{"formula": "Al₂O₃(0001) (α phase, clean surface)", "case": "Al atom (in CH3Al; bonded to C, and to 3 O of the surface) of reacted AlHMe2 (split into CH3Al (on O), H (on Al) and CH3 (on Al)), coverage 0.73 × 10¹⁴ cm⁻²", "xc": "PBEsol ΔSCF on r2SCAN+rVV10 geometries", "remark": "its lab check passed, but had no case like this; other products may be lower", "core-level Al 2p3/2 binding-energy shift (relative to the substrate's own line) [eV]": 0.28}
{"formula": "a-HfO₂ on a-InGa₃Zn₂O₈", "case": "Hf atom (bonded to 5 O at 1.98 to 2.13 Å; 1.4 Å into the amorphous HfO2 from the interface) in a stack", "xc": "r2SCAN ΔSCF on HSE06 geometries", "remark": "atoms' shifts narrowly missed their lab check; one small model of the interface; the frozen core made Hf's shifts 21% too large in test molecules", "core-level Hf 4f binding-energy shift (relative to the mean line inside the amorphous HfO2) [eV]": 0.01}
{"formula": "gaseous PbH3⁻", "case": "singlet, anion of: lead trihydride", "xc": "ωB97X-D3(BJ)", "harmonic wavenumber (mode 1 of 6 in ascending order) [cm-1]": 707, "harmonic wavenumber (mode 2 of 6 in ascending order) [cm-1]": 707, "harmonic wavenumber (mode 3 of 6 in ascending order) [cm-1]": 707, "harmonic wavenumber (mode 4 of 6 in ascending order) [cm-1]": 1459, "harmonic wavenumber (mode 5 of 6 in ascending order) [cm-1]": 1460, "harmonic wavenumber (mode 6 of 6 in ascending order) [cm-1]": 1463}
{"formula": "wurtzite-structure Ga₀.₇₅Sc₀.₂₅N with 16.7% of its cation sites occupied by Gd", "case": "fully relaxed, single Ga₂₈Sc₁₂Gd₈N₄₈ SQS", "xc": "r2SCAN meta-GGA", "remark": "not checked against measurements", "lattice constant a [Å]": 3.401, "lattice constant c [Å]": 5.251}
{"formula": "Ge dangling bond back-bonded to three Ge atoms near the GeO₂/Ge(001) interface (model 2)", "case": "z = 2.3 Å into Ge, with z = 0 at interface 1", "xc": "HSE06 hybrid DFT", "remark": "one site in one model; one charge is only metastable; this method failed its lab check on Si and SiC", "vertical level above valence band of Ge (charge 0 to -1) [eV]": 0.53, "relaxation energy after the vertical transition (charge 0 to -1) [eV]": 0.54, "mass-weighted displacement ΔQ between the charge states (0/-1) [amu^½ Å]": 5.7}
{"formula": "N2 adsorbed on TiN(111), with a full layer of NH in the places of the next N", "case": "coverage 1.08 per nm², intact", "xc": "r2SCAN+rVV10", "remark": "an idealized termination", "shortest nonbonded distance from adsorbate N to surface H [Å]": 2.56, "largest change in N-N bond length on adsorption [Å]": 0.002}
{"formula": "an interstitial O2 molecule in amorphous In-Ga oxide (In:Ga = 1:5)", "case": "at a site beside a void where it rests at charge 0 as a triplet O2 molecule, with O bonded to no metal, and O bonded to no metal, Fermi level at the conduction band minimum, against O2 gas", "xc": "DD-PBE0", "remark": "a learned potential made the glass; not checked against measurements, and a related check on crystals missed; without dispersion; one site in one model", "formation energy (charge 0) [eV]": 1.13, "formation energy (charge -1) [eV]": -0.25, "formation energy (charge -2) [eV]": -1.31}
{"formula": "amorphous HfO₂ with 6.7 F/nm²", "case": "ligand transfer F* + HCOOH → HCOO* + HF, which hands HCOO to a top Hf atom (originally bonded to 5 F and 1 O), surface unit cell of 1.19 nm²", "xc": "RPBE//r2SCAN+rVV10", "remark": "not checked against measurements; one patch of a glass that a learned potential made; the surface is metastable, as it has a lower form", "adsorption energy before reaction (negative if bound) [eV]": -0.75, "reaction energy (from the separated reactants to the separated products) [eV]": 0.14, "reaction energy (from the separated reactants to the adsorbed products, before desorption) [eV]": 0.10, "desorption energy of the gaseous product [eV]": 0.04, "reaction energy (from the separated reactants to the separated products, in the surface's lowest form found) [eV]": 0.22}